Calculated properties

Task: estimate the RPBE//rev-vdW-DF2 result for the surface dissociation step HCHO* + * → CH2* + O* on Al/Rh-terminated RhAl(110) (remark: not checked against measurements).
Answer: reaction energy relative to isolated adsorbed species, without coadsorbate interactions -0.31 eV

Q: What does optB88-vdW//rev-vdW-DF2 give for the reaction CHCHCC* → C2H2* + C2* on Mo(110) (remark: not checked against measurements)?
A: The reaction energy relative to isolated adsorbed species, without coadsorbate interactions is -1.10 eV.